Q: What does r²SCAN+rVV10 give for the reaction AlI3* → Al vacancy + AlI3(g) at a top Al atom (originally bonded to 6 F) on sixfold-coordinated site on the α-AlF3 (01-12) surface (cell area 1.92 nm²) (remark: not checked against measurements; a state may be metastable)?
A: The desorption energy of the etch product is 2.85 eV.

Task: estimate the rev-vdW-DF2//r²SCAN+rVV10 result for the reaction ZrH3* + F* → ZrH3F(g) at the added Zr atom (originally bonded to 6 F) on β-ZrF4(100) with one added ZrF4 unit (cell area 1.54 nm²) (remark: not checked against measurements).
Answer: desorption energy of the etch product 2.42 eV

Task: estimate the rev-vdW-DF2//r²SCAN+rVV10 result for the reaction Mg(CF3COO)2* → Mg vacancy + Mg(CF3COO)2(g) at a top Mg atom (originally bonded to 5 F) on MgF2(110) surface (cell area 1.58 nm²) (remark: not checked against measurements; a state may be metastable).
Answer: desorption energy of the etch product 4.75 eV

Task: estimate the rev-vdW-DF2//r²SCAN+rVV10 result for the reaction Co(HCOO)* + Cl* → CoCl(HCOO)(g) at the added Co atom (originally bonded to 4 Cl) on CoCl2(10-14) with one added CoCl2 unit (cell area 1.49 nm²) (remark: not checked against measurements; its electronic state is in doubt).
Answer: desorption energy of the etch product 1.71 eV

Task: estimate the rev-vdW-DF2//r²SCAN+rVV10 result for the reaction In(SCH3)2* + F* → In vacancy + InF(SCH3)2(g) at a top In atom (originally bonded to 6 F) on InF3(01-12) surface (cell area 1.17 nm²) (remark: not checked against measurements).
Answer: desorption energy of the etch product 3.89 eV

Task: estimate the rev-vdW-DF2//r²SCAN+rVV10 result for the reaction Sc(CF3COO)3* + 3 H* (on O) → Sc vacancy holding 3 H + Sc(CF3COO)3(g) at a top Sc atom (originally bonded to 5 O) on Sc2O3 (bixbyite), (111) surface, no adsorbates (cell area 1.67 nm²) (remark: not checked against measurements; a state may be metastable).
Answer: desorption energy of the etch product 5.16 eV

Task: estimate the rev-vdW-DF2//r²SCAN+rVV10 result for the reaction Cu(NMe3)* + Cl* → Cu vacancy + CuCl(NMe3)(g) at a top Cu atom (originally bonded to 3 Cl) on CuCl(110) surface (cell area 1.60 nm²) (remark: not checked against measurements; the whole slab distorted, so it may not be the real surface).
Answer: desorption energy of the etch product 1.53 eV

Q: What does ωB97M-V//r²SCAN+rVV10 give for the reaction Cu(py)* + Br* → Cu vacancy + CuBr(py)(g) (py = pyridine) at a top Cu atom (originally bonded to 3 Br) on CuBr(110) surface (cell area 1.78 nm²) (remark: not checked against measurements; the whole slab distorted, so it may not be the real surface)?
A: The desorption energy of the etch product is 2.08 eV.

Task: estimate the RPBE//r²SCAN+rVV10 result for the reaction NiI2* → Ni vacancy + NiI2(g) at a top Ni atom (originally bonded to 5 F) on NiF2(110) surface (cell area 1.20 nm²) (remark: not checked against measurements).
Answer: desorption energy of the etch product 0.83 eV

Q: What does r²SCAN+rVV10 give for the reaction Ga(N2H4)2* + 3 F* → Ga vacancy + GaF3(N2H4)2(g) at a top Ga atom (originally bonded to 5 F) on 5-coordinated surface site of GaF3 (01-12) (cell area 2.01 nm²) (remark: not checked against measurements; a state may be metastable)?
A: The desorption energy of the etch product is 6.15 eV.

Q: What does r²SCAN+rVV10 give for the reaction Al(OiPr)2* + F* → Al vacancy + AlF(OiPr)2(g) at a top Al atom (originally bonded to 3 F and 3 O) on fluorinated (0001)-oriented alpha-phase Al2O3, fluorine areal density 10.2×10¹⁴ cm⁻² (on a reconstructed surface, cell area 1.37 nm²) (remark: not checked against measurements; the surface has many rebuilt forms, and lower ones may exist)?
A: The desorption energy of the etch product is 6.90 eV.

Q: What does r²SCAN+rVV10 give for the reaction Ga(CF3COO)3* → Ga vacancy + Ga(CF3COO)3(g) at a top Ga atom (originally bonded to 3 F and 2 O) on F-terminated β-Ga2O3(010) (11.6 F/nm²) (cell area 1.37 nm²) (remark: not checked against measurements; a state may be metastable; the surface is metastable, as it has a lower form)?
A: The desorption energy of the etch product is 5.60 eV.

Q: What does RPBE//r²SCAN+rVV10 give for the reaction Sc(SCH3)2* + F* → Sc vacancy + ScF(SCH3)2(g) at a top Sc atom (originally bonded to 5 F) on 5-coordinated surface site of ScF3 (100) (cell area 1.62 nm²) (remark: not checked against measurements; a state may be metastable; includes a rearrangement of the surface; the vacancy's form may be peculiar to r2SCAN+rVV10)?
A: The desorption energy of the etch product is 3.96 eV.

Task: estimate the RPBE//r²SCAN+rVV10 result for the reaction Zr(acnac)* + 3 F* → Zr vacancy + ZrF3(acnac)(g) (acnac = 4-iminopent-2-en-2-olate) at a top Zr atom (originally bonded to 6 F; already out on the surface, 6.4 Å from its lattice site) on fluorinated monoclinic ZrO2(-111), with 18.0 F per nm² (in a rebuilt form of the surface, 1.33 nm² cell) (remark: not checked against measurements; includes a rearrangement of the surface; the surface has many rebuilt forms, and lower ones may exist; the surface is metastable, as it has a lower form).
Answer: desorption energy of the etch product 0.49 eV

Task: estimate the rev-vdW-DF2//r²SCAN+rVV10 result for the reaction Zn(hfac)* + F* → Zn vacancy + ZnF(hfac)(g) at a top Zn atom (originally bonded to 5 F) on ZnF2(101) surface (cell area 1.32 nm²) (remark: not checked against measurements).
Answer: desorption energy of the etch product 3.06 eV

Q: What does r²SCAN+rVV10 give for the reaction La(CF3COO)* + 2 F* → La vacancy + LaF2(CF3COO)(g) at a top La atom (originally bonded to 9 F) on LaF3(0001) (1.33 nm² cell) (remark: not checked against measurements)?
A: The desorption energy of the etch product is 6.31 eV.

Q: What does ωB97M-V//r²SCAN+rVV10 give for the reaction La(PEt3)2* + 3 Cl* → La vacancy + LaCl3(PEt3)2(g) at a top La atom (originally bonded to 8 Cl) on LaCl3(10-10) surface (cell area 1.96 nm²) (remark: not checked against measurements; a state may be metastable)?
A: The desorption energy of the etch product is 4.94 eV.

Q: What does r²SCAN+rVV10 give for the reaction Sn(OCH3)4* → Sn vacancy + Sn(OCH3)4(g) at a top Sn atom (originally bonded to 6 F) on SnF4(001) (1.65 nm² cell) (remark: not checked against measurements; a state may be metastable)?
A: The desorption energy of the etch product is 4.76 eV.

Q: What does rev-vdW-DF2//r²SCAN+rVV10 give for the reaction Hf(py)* + 4 F* → Hf vacancy + HfF4(py)(g) (py = pyridine) at a top Hf atom (originally bonded to 6 F) on amorphous HfOF2 (1.39 nm² cell) (remark: not checked against measurements; a state may be metastable; one site of one small amorphous model)?
A: The desorption energy of the etch product is 2.41 eV.

Task: estimate the HSE06-D3(BJ)//r²SCAN+rVV10 result for the reaction Y(CH3)3* → Y(CH3)3(g) at the added Y atom (originally bonded to 6 F) on YF3(010) with one added YF3 unit (cell area 1.66 nm²) (remark: not checked against measurements).
Answer: desorption energy of the etch product 2.61 eV

Q: What does rev-vdW-DF2//r²SCAN+rVV10 give for the reaction Cu(OiPr)2* → Cu vacancy + Cu(OiPr)2(g) at a top Cu atom (originally bonded to 4 Cl) on CuCl2(001) surface (cell area 1.67 nm²) (remark: not checked against measurements; a lower magnetic state may exist; a state may be metastable; its electronic state is in doubt)?
A: The desorption energy of the etch product is 2.47 eV.

Q: What does ωB97M-V//r²SCAN+rVV10 give for the reaction ZrH2* + 2 F* → Zr vacancy + ZrH2F2(g) at a top Zr atom (originally bonded to 6 F) on amorphous-phase ZrF4 (cell area 1.39 nm²) (remark: not checked against measurements; one site of one small amorphous model)?
A: The desorption energy of the etch product is 3.26 eV.

Q: What does rev-vdW-DF2//r²SCAN+rVV10 give for the reaction In(OiPr)3* → In vacancy + In(OiPr)3(g) at a top In atom (originally bonded to 3 O and 3 F) on fluorinated (111) surface of cubic bixbyite In2O3, 3.4 F atoms/nm² (cell area 1.78 nm²) (remark: not checked against measurements; a state may be metastable)?
A: The desorption energy of the etch product is 6.21 eV.

Task: estimate the r²SCAN+rVV10 result for the reaction Ti(SCH3)4* + 4 H* (on O) → Ti vacancy holding 4 H + Ti(SCH3)4(g) at a top Ti atom (originally bonded to 5 O) on bare (110) surface of rutile TiO2 (cell area 1.15 nm²) (remark: not checked against measurements; a state may be metastable; sensitive to the slab's thickness).
Answer: desorption energy of the etch product 3.07 eV